Computed values

Formula; Space group; Method; Result
NaH₆TeO₆F; R3, No. 146; r2SCAN+rVV10; "per-axis rms displacement of Na atoms from equilibrium at 298 K 0.126 Å; per-axis rms displacement of H atoms from equilibrium at 298 K 0.155 Å; per-axis rms displacement of Te atoms from equilibrium at 298 K 0.085 Å; per-axis rms displacement of O atoms from equilibrium at 298 K 0.114 Å; per-axis rms displacement of F atoms from equilibrium at 298 K 0.121 Å"
GeO; P2₁2₁2₁, No. 19; r2SCAN; "per-axis rms displacement of Ge atoms from equilibrium at 298 K 0.104 Å; per-axis rms displacement of O atoms from equilibrium at 298 K 0.111 Å"
BaBiRuO6; P312; r2SCAN; "per-axis rms displacement of Ba atoms from equilibrium at 298 K 0.103 Å; per-axis rms displacement of Bi atoms from equilibrium at 298 K 0.081 Å; per-axis rms displacement of Ru atoms from equilibrium at 298 K 0.080 Å; per-axis rms displacement of O atoms from equilibrium at 298 K 0.105 Å"
FeOsO4; I41md; r2SCAN+U; "per-axis rms displacement of Fe atoms from equilibrium at 298 K 0.065 Å; per-axis rms displacement of Os atoms from equilibrium at 298 K 0.049 Å; per-axis rms displacement of O atoms from equilibrium at 298 K 0.071 Å"
Cs₄USe₅; I4, No. 79; r2SCAN+rVV10; "per-axis rms displacement of Cs atoms from equilibrium at 298 K 0.172 Å; per-axis rms displacement of U atoms from equilibrium at 298 K 0.141 Å; per-axis rms displacement of Se atoms from equilibrium at 298 K 0.162 Å"